First-principles data

According to r2SCAN, ordered Cs0.5Rb0.5InI3 [Cm, monoclinic] (remark: doubtful) has a hole effective mass mh* harmonically averaged over directions of 1.496 m_e. According to WC, K1 La1 S1 Te1 [R3m, rhombohedral] has a hole effective mass mh* harmonically averaged over directions of 0.574 m_e. According to PBEsol, Sr4TeSe3 [R-3m] has a hole effective mass mh* harmonically averaged over directions of 0.475 m_e, a Hill-averaged shear modulus GH of 27.11 GPa, a Young's modulus E in the Hill approximation of 67.11 GPa, a second-order elastic constant C11 of 76.42 GPa and a second-order elastic constant C12 of 21.72 GPa. At the r2SCAN+D4 level, Li2 O4 Sb1 Tl1 [I-42m, tetragonal] shows a hole effective mass mh* harmonically averaged over directions of 1.213 m_e. According to MS-B86bl, N2 O1 Sc1 Ta1 [Pmc21, orthorhombic] has a hole effective mass mh* harmonically averaged over directions of 0.662 m_e. At the r2SCAN level, Ba1 Sr2 Te4 Zn1 [P2/m, monoclinic] shows a hole effective mass mh* harmonically averaged over directions of 0.362 m_e. According to PBEsol, ordered ZnTe0.75Se0.25 [Amm2, orthorhombic] has a hole effective mass mh* harmonically averaged over directions of 0.265 m_e. At the mBJ level, Li1 Pt1 Ti1 Tl1 [F-43m, cubic] shows a hole effective mass mh* harmonically averaged over directions of 0.952 m_e. According to LDA, O6 Se1 Te1 [R32, rhombohedral] ((2,2) superlattice) (remark: doubtful) has a hole effective mass mh* harmonically averaged over directions of 2.568 m_e. According to PBEsol, RbMgCuSe2 [Cmme] (remark: doubtful) has a hole effective mass mh* harmonically averaged over directions of 1.164 m_e. According to r2SCAN, Li1 Na1 Se4 Sn1 Zn1 [Pc, monoclinic] has a hole effective mass mh* harmonically averaged over directions of 0.595 m_e. At the r2SCAN level, ordered ZnS0.25Se0.5Te0.25 [Amm2, orthorhombic] shows a hole effective mass mh* harmonically averaged over directions of 0.278 m_e and a highest Gamma-point phonon wavenumber of the calculated cell of 279.6 1/cm. According to r2SCAN, K2HgPbO4 [P2/m] has a hole effective mass mh* harmonically averaged over directions of 1.387 m_e. At the PBEsol+U level, Hf1 Li1 N1 O1 [Pmmn, orthorhombic] (remark: doubtful) shows a hole effective mass mh* harmonically averaged over directions of 0.421 m_e. According to LDA (VWN), Al1 B4 N5 [I-4, tetragonal] has a hole effective mass mh* harmonically averaged over directions of 0.610 m_e. At the PBEsol level, ordered Mg0.25Cd0.5Hg0.25Se [P3m1, trigonal] (remark: doubtful: the gap is so narrow that the bands may be inverted) shows a hole effective mass mh* harmonically averaged over directions of 0.107 m_e. At the PBEsol level, CsPdCl3 [C2/m] shows a hole effective mass mh* harmonically averaged over directions of 2.750 m_e, a Hill-averaged shear modulus GH of 3.06 GPa, a Young's modulus E in the Hill approximation of 8.25 GPa, a Poisson's ratio (Voigt–Reuss–Hill average) of 0.345 and a vL (polycrystal) of 1.905 km/s. According to r2SCAN, H4 O1 Y2 [R-3m, rhombohedral] has a hole effective mass mh* harmonically averaged over directions of 0.135 m_e. At the HSE06 level, F3 Fr1 K2 [P-3m1, trigonal] (remark: doubtful) shows a hole effective mass mh* harmonically averaged over directions of 5.774 m_e. At the LAK level, Br5 Ga1 Na4 [I4/m, tetragonal] shows a hole effective mass mh* harmonically averaged over directions of 0.657 m_e. At the BEEF-vdW level, HfSn2S4Se2 [P-3m1] shows a hole effective mass mh* harmonically averaged over directions of 0.492 m_e. According to r2SCAN, Ca4 Cd1 S6 Sr1 [C2/m, monoclinic] has a hole effective mass mh* harmonically averaged over directions of 0.618 m_e. According to r2SCAN, Cu2 Lu1 O4 Sc1 [P-3m1, trigonal] (remark: doubtful: two programs disagree under PBEsol) has a hole effective mass mh* harmonically averaged over directions of 4.910 m_e. At the MGGAC level, C7 Si6 Sn1 [I-4m2, tetragonal] (remark: doubtful) shows a hole effective mass mh* harmonically averaged over directions of 0.854 m_e.